## amorphous Al43Te57 oxide
r2SCAN+rVV10 results
remark: a learned potential made the glass
ρ: 4.699 g/cm^3
Young's modulus E: 61.5 GPa
mean number of nearest neighbours around a cation: 4.16
average bond length: 1.872 Å
ΔEf: -1.91 eV/atom

## (Al2O3)0.71(Sc2O3)0.29 glass
r2SCAN+rVV10 results
remark: a learned potential made the glass
ρ: 3.349 g/cm^3
Young's modulus E: 154 GPa
mean number of nearest neighbours around a cation: 4.98
average bond length: 1.915 Å
ΔEf: -3.39 eV/atom

## Si8As7Te8.5Se76.5 glass
a learned potential results
ρ: 4.069 g/cm^3
number density n: 31.12 atoms/nm³
mean coordination number ⟨r⟩: 2.242

## Ge22As29Se49 glass
r2SCAN+rVV10 results
remark: a learned potential made the glass
ρ: 4.451 g/cm^3
Young's modulus E: 19.6 GPa
mean coordination: 2.72
average bond length: 2.423 Å
ΔEf: -0.0894 eV/atom

## Ga16In15Ge30Se39 glass
r2SCAN+rVV10 results
remark: a learned potential made the glass
ρ: 5.264 g/cm^3
Young's modulus E: 46.4 GPa
mean coordination: 3.43
average bond length: 2.566 Å
ΔEf: -0.290 eV/atom

## Co49Fe24Ta20Y7 glass
r2SCAN results
remark: a learned potential made the glass
ρ: 10.19 g/cm^3
mean coordination: 12.4
average bond length: 2.689 Å
ΔEf: 0.0654 eV/atom

## Sb10Te75Se15 glass
r2SCAN+rVV10 results
remark: a learned potential made the glass
ρ: 5.679 g/cm^3
Young's modulus E: 20.1 GPa
mean coordination: 2.39
average bond length: 2.812 Å
ΔEf: 0.0675 eV/atom

## amorphous Sb19As9Se72
r2SCAN+rVV10 results
remark: a learned potential made the glass
ρ: 4.789 g/cm^3
Young's modulus E: 17.2 GPa
average bond length: 2.527 Å
ΔEf: -0.0594 eV/atom

## Ge47Te29Se15S9 glass
r2SCAN+rVV10 results
remark: a learned potential made the glass
ρ: 4.991 g/cm^3
Young's modulus E: 27.9 GPa
mean coordination: 2.93
average bond length: 2.574 Å
ΔEf: -0.0362 eV/atom

## Si0.65B0.35O0.482N0.895 glass
r2SCAN+rVV10 results
remark: a learned potential made the glass
ρ: 2.563 g/cm^3
Young's modulus E: 153 GPa
mean number of nearest neighbours around a cation: 3.63
average bond length: 1.631 Å
ΔEf: -1.55 eV/atom

## amorphous Pb35Bi29Si19La17 oxide
r2SCAN+rVV10 results
remark: a learned potential made the glass
ρ: 7.172 g/cm^3
Young's modulus E: 43.9 GPa
mean number of nearest neighbours around a cation: 4.82
average bond length: 2.247 Å
ΔEf: -2.12 eV/atom

## Fe71W14B15 glass
r2SCAN results
remark: a learned potential made the glass
ρ: 9.658 g/cm^3
mean coordination: 12.2
average bond length: 2.542 Å
ΔEf: 0.149 eV/atom

## (HfO2)0.12(TeO2)0.88 glass
r2SCAN+rVV10 results
remark: a learned potential made the glass
ρ: 5.937 g/cm^3
Young's modulus E: 53.1 GPa
mean number of nearest neighbours around a cation: 4.34
average bond length: 1.987 Å
ΔEf: -1.41 eV/atom

## 75.7HfO2·18.3Al2O3·5.9TiO2 glass
r2SCAN+rVV10 results
remark: a learned potential made the glass
ρ: 7.622 g/cm^3
Young's modulus E: 140 GPa
mean number of nearest neighbours around a cation: 5.81
average bond length: 2.027 Å
ΔEf: -3.55 eV/atom

## amorphous Ge38In9Se53
r2SCAN+rVV10 results
remark: a learned potential made the glass
ρ: 4.981 g/cm^3
Young's modulus E: 30.5 GPa
mean coordination: 3.15
average bond length: 2.566 Å
ΔEf: -0.223 eV/atom

## Al0.67La0.33O0.782N0.479 glass
r2SCAN+rVV10 results
remark: a learned potential made the glass
ρ: 4.500 g/cm^3
Young's modulus E: 124 GPa
mean number of nearest neighbours around a cation: 4.91
average bond length: 2.142 Å
ΔEf: -2.60 eV/atom

## amorphous Sb27Ge16Te43Se14
r2SCAN+rVV10 results
remark: a learned potential made the glass
ρ: 5.599 g/cm^3
Young's modulus E: 21.1 GPa
mean coordination: 2.74
average bond length: 2.777 Å
ΔEf: -0.0275 eV/atom

## amorphous Sn71Ge29 oxide
r2SCAN+rVV10 results
remark: a learned potential made the glass
ρ: 5.876 g/cm^3
Young's modulus E: 104 GPa
mean number of nearest neighbours around a cation: 5.44
average bond length: 1.999 Å
ΔEf: -1.70 eV/atom

## amorphous Zr55Ti45
r2SCAN results
remark: a learned potential made the glass
ρ: 5.784 g/cm^3
mean coordination: 12.0
average bond length: 3.065 Å
ΔEf: 0.137 eV/atom

## Si0.66Al0.34O1.544N0.191 glass
r2SCAN+rVV10 results
remark: a learned potential made the glass
ρ: 2.557 g/cm^3
Young's modulus E: 96.4 GPa
mean number of nearest neighbours around a cation: 4.07
average bond length: 1.694 Å
ΔEf: -2.76 eV/atom

## Si48Te23Se29 glass
r2SCAN+rVV10 results
remark: a learned potential made the glass
ρ: 3.627 g/cm^3
Young's modulus E: 28.1 GPa
mean coordination: 2.97
average bond length: 2.391 Å
ΔEf: -0.127 eV/atom

## amorphous Al oxide
r2SCAN+rVV10 results
remark: a learned potential made the glass
ρ: 3.172 g/cm^3
Young's modulus E: 162 GPa
mean number of nearest neighbours around a cation: 4.59
average bond length: 1.809 Å
ΔEf: -3.23 eV/atom

## 61.5HfO2·28.6SiO2·9.9La2O3 glass
r2SCAN+rVV10 results
remark: a learned potential made the glass
ρ: 6.987 g/cm^3
Young's modulus E: 106 GPa
mean number of nearest neighbours around a cation: 5.85
average bond length: 2.106 Å
ΔEf: -3.55 eV/atom

## 75Ta2O5·25Al2O3 glass
r2SCAN+rVV10 results
remark: a learned potential made the glass
ρ: 6.735 g/cm^3
Young's modulus E: 97.5 GPa
mean number of nearest neighbours around a cation: 5.35
average bond length: 1.929 Å
ΔEf: -3.05 eV/atom